PbYBiZrO₆ (P4bm, tetragonal), (113) facet by r2SCAN+rVV10 (remark: may be polar) → surface formation energy 0.84 J/m^2
Cs2ZnSn (Cmcm), (100) surface by r2SCAN meta-GGA → surface formation energy 0.16 J/m^2
K₄Tl₄Al₆Si₆O₂₄ClF (P23, cubic), (211) facet by r2SCAN meta-GGA (remark: may be polar) → surface formation energy 1.20 J/m^2
TaAu₂ (P6/mmm, hexagonal), (213̄0) facet by r2SCAN+rVV10 → surface formation energy 2.20 J/m^2
TiTaN2 (P63/mmc), (20-21) surface by DFT (PBEsol) → surface formation energy 2.26 J/m^2
Ti3Se4 (P63/m), (21-30) surface by r2SCAN meta-GGA → surface formation energy 0.65 J/m^2
NaLa2BiSe2 (P-3m1), (0001) surface by r2SCAN+rVV10 (remark: may be polar) → surface formation energy 0.86 J/m^2
wurtzite indium antimonide, (112̄0) facet by r2SCAN meta-GGA → surface formation energy 0.39 J/m^2
monoclinic lithium metavanadate, (110) facet by r2SCAN+rVV10 → surface formation energy 0.50 J/m^2
ScTi(BO₃)₂ (P2₁/c, monoclinic), (201̄) facet by r2SCAN meta-GGA → surface formation energy 1.19 J/m^2
SnTe (tin telluride) (P6₃mc, hexagonal), (101̄0) facet by r2SCAN+rVV10 (remark: perhaps lowered by a distortion) → surface formation energy 0.37 J/m^2
Sn₈Si₄TeSe₅S₁₀ (P1, triclinic), (101̄) facet by r2SCAN+rVV10 → surface formation energy 0.29 J/m^2
GeO₂ (germanium dioxide) (I4/m, tetragonal), (210) facet by r2SCAN meta-GGA → surface formation energy 0.93 J/m^2
Pd5Ag2Au5 (P-4m2), (100) surface by r2SCAN meta-GGA → surface formation energy 1.43 J/m^2
HgGaAlGeAs₄ (P4̄2₁m, tetragonal), (001) facet by r2SCAN meta-GGA → surface formation energy 0.74 J/m^2
SmAc₃Be₄O₁₀ (P1, triclinic), (1̄11) facet by r2SCAN meta-GGA → surface formation energy 1.18 J/m^2
Ruddlesden-Popper Sr2TiO4 (I4/mmm), (001) surface by r2SCAN meta-GGA → surface formation energy 0.76 J/m^2
Mg₂ZnN₂ (P6₃/mmc, hexagonal), (213̄0) facet by r2SCAN meta-GGA → surface formation energy 1.57 J/m^2
Sc4Rh3Ir (I4/mmm), (314) surface by r2SCAN meta-GGA → surface formation energy 2.04 J/m^2
CsRbCdSnTe₄ (P4̄2c, tetragonal), (110) facet by r2SCAN+rVV10 → surface formation energy 0.28 J/m^2
AlSi₃C₃N (P3m1, trigonal), (0001) facet by r2SCAN meta-GGA (remark: may be polar) → surface formation energy 3.77 J/m^2
Ag₂CuAsSe₄ (I4̄, tetragonal), (101) facet by r2SCAN+rVV10 → surface formation energy 0.39 J/m^2
KGeNbO₅ (P2₁/c, monoclinic), (100) facet, another cut by r2SCAN meta-GGA → surface formation energy 0.76 J/m^2
La₂SiP₂O₂ (Ibam, orthorhombic), (010) facet by r2SCAN meta-GGA → surface formation energy 0.82 J/m^2
SiTe2 (I-42d), (100) surface by r2SCAN+rVV10 (remark: may be polar) → surface formation energy 0.57 J/m^2
MgSiBP₃ (Cc, monoclinic), (100) facet by r2SCAN meta-GGA (remark: may be polar) → surface formation energy 0.75 J/m^2
Mg₇SiN₆ (Ibam, orthorhombic), (010) facet by r2SCAN meta-GGA → surface formation energy 1.66 J/m^2
Sm11Rh4Hg9 (Cmmm), (110) surface, another cut by r2SCAN meta-GGA → surface formation energy 0.97 J/m^2
RaF2 (Fm-3m), (110) surface by r2SCAN meta-GGA → surface formation energy 0.41 J/m^2
ZnBeTeSe (R3m, rhombohedral), (112̄0) facet by r2SCAN+rVV10 → surface formation energy 0.55 J/m^2
Sn₄Bi (R3̄m, rhombohedral), (112̄6) facet by r2SCAN meta-GGA → surface formation energy 0.46 J/m^2
BaLa₄Si₃O₁₃ (P2₁/m, monoclinic), (011) facet by r2SCAN meta-GGA → surface formation energy 0.94 J/m^2